DFT results

We ran r²SCAN on C on Si's site next to Hf on Si's site in β-Si3N4 in P63/m (charge -2) and found that its Bader partial charge q on one silicon atom lying 3.7 Å from the defect center is 3.07 e, its Bader partial charge q on one nitrogen atom lying 3.9 Å from the defect center is -2.29 e and its Bader partial charge q on one nitrogen atom lying 4.1 Å from the defect center is -2.30 e.
When a surface Si atom (bonded to Cl and 3 Si, and to C of the adsorbate; 1.8 Å below the adsorbate-free surface's top heavy atom) beside intact adsorbed CH2 on Si(100)-(2×1), with one Cl on each dimer atom (coverage 0.85 per nm²) is calculated with r2SCAN on r2SCAN+rVV10 geometries (remark: at best metastable, as a reacted form is lower), the Bader atomic charge q(Si) in the electronic ground state is 1.31 e and the Bader charge of Si with the core hole (hole charge included) is -0.13 e.